First-principles data

* MoSi2-type AlAu2 [I4/mmm]: DFT-PBEsol lowest q = 0 optical phonon frequency ν_opt (minus sign if imaginary) 91.37 cm⁻¹
* O6 Sc2 Sn1 Sr1 [R3]: rigid-ion Morse (force field) lowest q = 0 optical phonon frequency ν_opt (minus sign if imaginary) 128.0 cm⁻¹
* Ag8 Cu1 Ni1 [Cmmm], biaxial ε∥ = +1.5%, (001) plane: DFT (r2SCAN) lowest q = 0 optical phonon frequency ν_opt (minus sign if imaginary) 59.00 cm⁻¹
* tungstenite (tungsten(IV) sulfide) [P63/mmc], [11-20]–[0001] shear strain: +3.38%: DFT (LDA) lowest q = 0 optical phonon frequency ν_opt (minus sign if imaginary) 24.86 cm⁻¹
* WVGeSi3 [Cm]: PET-OMAD-S (machine-learned potential) lowest q = 0 optical phonon frequency ν_opt (minus sign if imaginary) 166.5 cm⁻¹
* Fe3Ge [Fm-3m], +3% biaxial strain in the (110) plane, other dimensions held: DFT (r2SCAN) lowest q = 0 optical phonon frequency ν_opt (minus sign if imaginary) 157.1 cm⁻¹
* ordered Sr0.5Ba0.5O2 [C2], using the SrCaO4 cell parameters: r2SCAN+D3(BJ)-ATM (remark: doubtful: this method may have relaxed the cell to another structure than the given one) lowest q = 0 optical phonon frequency ν_opt (minus sign if imaginary) 65.62 cm⁻¹, mean electronic dielectric constant ε∞ 3.450
* Al1 N7 Sc5 Y1 [R3m], -1% axial strain in the [1-100] direction: DFT-PBEsol lowest q = 0 optical phonon frequency ν_opt (minus sign if imaginary) 86.78 cm⁻¹
* Au2 Sb1 Sn1 [R-3m], biaxial ε∥ = +1.5%, (11-20) plane: DFT-PBEsol lowest q = 0 optical phonon frequency ν_opt (minus sign if imaginary) 74.24 cm⁻¹
* SrCa2N2 [P-3m1]: DFT (r2SCAN) lowest q = 0 optical phonon frequency ν_opt (minus sign if imaginary) 87.92 cm⁻¹, mean κ_lat (T = 300 K) 3.786 W/(m K), basal-plane (⊥ c) lattice thermal conductivity at T = 300 K 3.923 W/(m K), κL along the c axis at 300 K 3.513 W/(m K), average lattice thermal conductivity of the isotopically pure crystal at 300 K 3.799 W/(m K)
* 2H-SiC [P63mc], +3% shear strain between [1-100] and [11-20]: r2SCAN+D4 lowest q = 0 optical phonon frequency ν_opt (minus sign if imaginary) 268.3 cm⁻¹, mean electronic dielectric constant ε∞ 6.579, directionally averaged long-wavelength refractive index 2.565 [experiment: unstrained SiC (2H, P63mc): electronic permittivity = 6.51 (in the basal plane), refractive index = 2.6686 (at 500 nm)]
* Al2 As1 In1 P2 [P3m1], biaxial ε∥ = +3%, (10-10) plane: DFT-PBEsol lowest q = 0 optical phonon frequency ν_opt (minus sign if imaginary) 56.50 cm⁻¹, mean κ_lat (T = 300 K) 18.30 W/(m K), basal-plane (⊥ c) lattice thermal conductivity at T = 300 K 21.80 W/(m K), κL along the c axis at 300 K 11.30 W/(m K), average lattice thermal conductivity of the isotopically pure crystal at 300 K 18.32 W/(m K)
* Pd1 Pt6 Ti1 [P4/mmm], 15 GPa: DFT (r2SCAN) lowest q = 0 optical phonon frequency ν_opt (minus sign if imaginary) 94.18 cm⁻¹
* Cu2 Mo1 Pt3 [P4/mmm]: PET-MAD-S 1.6 (machine-learned potential) lowest q = 0 optical phonon frequency ν_opt (minus sign if imaginary) 68.09 cm⁻¹
* In1 Sb2 Sn1 [Cmmm]: hybrid DFT (HSE06) lowest q = 0 optical phonon frequency ν_opt (minus sign if imaginary) -123.9 cm⁻¹
* Si3Se4 [Pbam], +1.6% uniaxial strain along [010]: vdW-DF3-opt1 lowest q = 0 optical phonon frequency ν_opt (minus sign if imaginary) 42.74 cm⁻¹